DFT results

Q: What does PBEsol give for MgHg2Cd2S5 (Imm2)?
A: The bulk modulus is 60 GPa.

Task: estimate the MACE-MPA-0 (machine-learned potential) result for Mg3Cd3S4Te2 (P3m1).
Answer: bulk modulus 44 GPa

Q: What does PBEsol give for Mn₂PtW (P4/mmm, No. 123)?
A: The bulk modulus is 287 GPa.

Q: What does MACE-MPA-0 (machine-learned potential) give for N₅Sc₃Y₂ (R3m, No. 160)?
A: The bulk modulus is 124 GPa.

Task: estimate the PBEsol result for MgPd₂SrZn (I4̄m2, No. 119).
Answer: bulk modulus 71 GPa

Task: estimate the PET-OMat-S (machine-learned potential) result for Ag₂Pd₂Zn (I4/mmm, No. 139).
Answer: bulk modulus 115 GPa

Q: What does PET-MAD-S 1.6 (machine-learned potential) give for CaZrGa (P4/nmm)?
A: The bulk modulus is 52 GPa.

Task: estimate the PBEsol+SOC result for Br₂ClNa₃ (P3̄m1, No. 164).
Answer: bulk modulus 23 GPa

Task: estimate the PET-OMAD-S (machine-learned potential) result for TaB₄ (tantalum tetraboride) (P6₃/mmc, No. 194).
Answer: bulk modulus 238 GPa

Task: estimate the PET-OMAD-S+D3(BJ) (machine-learned potential) result for ScPSe3 (P21/m).
Answer: bulk modulus 45 GPa

Task: estimate the PBEsol result for CaPbSSe (R3m, No. 160).
Answer: bulk modulus 56 GPa

Task: estimate the SevenNet-0 (machine-learned potential) result for As₂SiTi₃Zr₃ (P6̄2m, No. 189).
Answer: bulk modulus 123 GPa

Task: estimate the optB88-vdW result for ZnInAlTe4 (I-4).
Answer: bulk modulus 30 GPa

Task: estimate the PET-OMat-S (machine-learned potential) result for CGe2Si7 (R3m).
Answer: bulk modulus 87 GPa

Q: What does PBEsol give for Mo₂TaTi (F4̄3m, No. 216)?
A: The bulk modulus is 218 GPa.

Q: What does PET-OMat-S (machine-learned potential) give for Ta2V3N5 (P-6m2)?
A: The bulk modulus is 333 GPa.